First-principles data

| Formula | Symmetry | System | Functional | Remark | Result |
|---|---|---|---|---|---|
| Ba6Te3SeS2 | #12 | V_S | HSE06 | further charges may be stable | transition level above valence band (+2/+1) 1.19 eV; transition level below conduction band (+2/+1) 1.16 eV; transition level above valence band (+1/0) 2.24 eV; transition level below conduction band (+1/0) 0.11 eV |
| CsUO2(SeO3)Cl | #14 | (001) surface plane, top layer O, then Cs, from the bulk band edges | HSE06 | - | electron affinity 3.26 eV |